{"formula": "rhombohedral GaS", "sg": "R3̄m", "case": "Pb_Ga, 1/14 substitution", "xc": "LDA", "total spin magnetic moment of the cell [μB]": 0.998, "highest spin magnetic moment among all atomic sites [μB]": 0.281}